Calculated properties

| crystal | symmetry | case | method | result |
|---|---|---|---|---|
| AlInGa₂S₆ | R3, #146 | +3.6% shear strain between [0001] and [1-100] | PBEsol | mean nearest-neighbour distance 2.388 Å; distance from gallium to the closest atom in its first coordination shell 2.360 Å; distance from gallium to the furthest atom in its first coordination sphere 2.686 Å |
| Sn2Si3Ge5 | C2 | - | PBEsol | cell parameter a 12.82 Å; b-axis length 5.760 Å; c-axis length 9.070 Å; D_calc 4.782 g/cm³; mean nearest-neighbour distance 2.446 Å; conventional unit-cell parameter β 134.7 ° |